Calculated properties

[revTPSS] As1 In1 Sr1 in P-6m2, no. 187: energy of formation = -0.60 eV/atom
[optB88-vdW] Co4 Cu1 Pt1 in Pmm2, no. 25: net moment = 1.13 μB/atom
[rMS-RPBEl] Ga2AlN2P in P3m1, at 15 GPa: volume = 12.7 Å³/atom
[r2SCAN] As1 Ga3 N2 in R3, no. 146: volume = 14.8 Å³/atom